First-principles data

SevenNet-l3i5 (machine-learned potential) predicts that ordered In0.5Ga0.5P0.5Sb0.5 in R3m (ε_[11-20] = +1.5%, uniaxial) has a volume of 28.4 Å³/atom.
r²SCAN predicts that MoAg in Pm-3m (remark: doubtful) has a mean Fermi velocity of 4.220 10⁵ m/s.
LDA gives TiO2 in P41212 (under 6 GPa) a density of 4.117 g/cm³, a mean distance to the nearest neighbour of 1.901 Å and a mean distance from the Ti site to its 4 nearest neighbours of 1.901 Å. Experimentally, TiO2 (rutile, P42/mnm) at ambient pressure has a density of 4.26 g/cm³ (white pigment).
PBE+D3(BJ) predicts that Ta2HfMoSe8 in P3m1 has a density of states within about 0.4 eV of the Fermi level of 0.434 states/eV per atom.
PBEsol gives Ge2As2Te5 in P3m1 (remark: doubtful: it includes the strain energy of another functional's geometry) a formation energy of 0.00 eV/atom.
PBEsol+D3(BJ) gives an ultrathin sheet of InGa5Te6 a hole mass (harmonic mean over directions) of 0.362 m_e.
SevenNet-l3i5 (machine-learned potential) predicts that Y2Sc3N5 in R-3m has a volume of 12.8 Å³/atom.
PBEsol predicts that wurtzite SiGe in P63mc has a theoretical smallest direct gap of 0.331 eV.
PBEsol predicts that WMnCo2P2 in Pmn21 has a density of states within about 0.4 eV of the Fermi level of 0.754 states/eV per atom, a spin polarisation near the Fermi level of 0.97 % and a largest spin moment on one atom of 2.648 μB.
CHGNet 0.3.0 (machine-learned potential) gives rock-salt NdS (ε_[001] = +2.4%, uniaxial) an energy relative to the unstrained cell of 5.021 meV/atom and a uniaxial stress, positive in tension of 2.639 GPa.
vdW-DF-cx predicts that TiHf2NbO8 in P2 (uniaxial [010] strain of +1.5%, laterally clamped) (remark: doubtful: the average over energy may be far from the value at the Fermi level itself, and can even change the other way) has a density of states within about 0.4 eV of the Fermi level of 0.330 states/eV per atom and a spin polarisation near the Fermi level of 53.29 %.
PET-OMat-S (machine-learned potential) predicts that BaSrIn4As4 in P-3m1 (remark: without LO-TO splitting) has a highest zone-center phonon frequency of 192 cm-1.
MACE-MPA-0 (machine-learned potential) gives ordered AlAs0.5Sb0.5 in P-4m2 (remark: without LO-TO splitting) a highest zone-center phonon frequency of 310 cm-1.
r²SCAN predicts that Heusler Ru2MnSn (remark: not the ground state) has a volume of 14.9 Å³/atom.
PBEsol gives L10 NiFe in P4/mmm (ε_[001] = +1.6%, uniaxial) a density of states within about 0.2 eV of the Fermi level of 0.645 states/eV per atom, a mean Fermi velocity of 4.557 10⁵ m/s, a spin polarisation near the Fermi level of -29.93 %, a largest spin moment on one atom of 2.525 μB, an energy relative to the unstrained cell of 1.882 meV/atom and a uniaxial stress, positive in tension of 3.523 GPa. Experiment gives unstrained Fe0.5Ni0.5 (alloy, Fm-3m) an ordered moment of 2.54 μB (single crystal, for Fe, 300 K, disordered, neutron scattering).
r²SCAN gives Ti4Pt3RuSi8 in Pm a formation energy of -0.50 eV/atom.
SevenNet-0 (machine-learned potential) gives BaIrAgIn2 in I4mm (remark: doubtful: it relaxed to a cell whose proportions differ from the given one's by over 8%) a formation energy of -0.30 eV/atom.
PBEsol gives ordered PdNi3Ge3.5Si0.5 in Pm (-0.5% (001) biaxial strain) a density of states within about 0.4 eV of the Fermi level of 0.305 states/eV per atom, an energy relative to the unstrained cell of 0.605 meV/atom and a mean in-plane stress, positive in tension of -1.214 GPa.
SevenNet-l3i5 (machine-learned potential) gives Hf4ZrCN4 in R3m a bulk modulus of 259 GPa.
HSE06@PBE predicts that ordered Mg0.5Zn0.5Se in P3m1 (ε_[0001] = +2.25%, uniaxial) has a theoretical band gap of 2.58 eV.
PBE gives Ca2NF in P-3m1 (remark: doubtful) a hole mass (harmonic mean over directions) of 1.355 m_e.
PBEsol gives an ultrathin sheet of ordered SnGePI0.5Br0.5 (biaxial in-plane strain ε = +0.75%) (remark: doubtful) an ionization energy of 5.31 eV.
MACE-MPA-0 (machine-learned potential) gives L12 PdNi3 a shear modulus (Hill average) of 88.56 GPa, a Young's modulus (Hill average) of 230.5 GPa, an elastic constant C11 of 266.4 GPa, an elastic constant C12 of 157.0 GPa, an elastic constant C44 of 122.3 GPa and a Poisson's ratio (Hill average) of 0.301.
rSCAN gives CaPd2As2 in I4/mmm a density of states within about 0.2 eV of the Fermi level of 0.375 states/eV per atom.